CoCu3 (C2/m)
functional: r²SCAN
net magnetization: 0.46 μB per atom

Ga$_8$N$_5$P$_3$ (P3m1)
functional: r²SCAN
formation energy from the elements: -0.35 eV per atom